compound & space group & theory & remark & maximum zone-center phonon frequency (no LO-TO splitting) [1/cm] \\
\hline
Cd3Mg3S5Se & Pmm2, orthorhombic & SevenNet-0 (machine-learned potential) & without LO-TO splitting & 311 \\